Simulation summary

Calculations on Ta3Ru (Pm-3n) with PET-OMat-S (machine-learned potential) yield a mean atomic volume of 17.2 Å^3/atom. With TASK, we obtain for PbTaNO2 (P4mm) (on the lattice of CaTaNO2) a reciprocal of the direction-averaged inverse hole effective mass of 0.376 m_0. Calculations on SrCa2MoN4 (Pmn21) (at 2 GPa) with PBEsol yield a calculated bandgap of 2.66 eV. Calculations on Ca3CuN2O (P4/mmm) (+3% uniaxial strain along [001], other dimensions held) with r2SCAN yield an electronic DOS in a window of about ±0.2 eV centered on the Fermi energy of 0.551 states/eV per atom, a strain energy of 9.152 meV per atom and a longitudinal stress in uniaxial tension (+) or compression (−) of 6.190 GPa. With r²SCANh, we obtain for Al4NP2As (Pm) (on the lattice of Ga4NP2As) a calculated Eg^dir of 0.605 eV. Calculations on Ni3Au4 (I4/mmm) with EAM (force field) yield a mean atomic volume of 14.5 Å^3/atom. With v2-sregTM, we obtain for Sn3STe5 (P3m1) an electronic DOS in a window of about ±0.2 eV centered on the Fermi energy of 0.546 states/eV per atom. With HSE12, we obtain for CS2 (R-3c) a calculated bandgap of 4.51 eV.